Calculated properties

| formula | space group | theory | hole mass (along c) [m_e] | hole mass (along b) [m_e] | hole mass (along a) [m_e] |
|---|---|---|---|---|---|
| francium copper scandium fluoride FrCuScF6 | Imma, no. 74 | r²SCAN | 5.1 | 11 | 12 |